{"compound": "NaCl-type SrSe", "lab value": "smallest direct gap = 4.47 eV (NaCl structure, 2 K, at X)", "method": "HSE06@PBE", "theoretical smallest direct gap [eV]": 3.784}
{"compound": "monoclinic SnZrGe₃SiN₈", "space_group": "Pm, #6", "method": "optB88-vdW", "theoretical smallest direct gap [eV]": 1.353}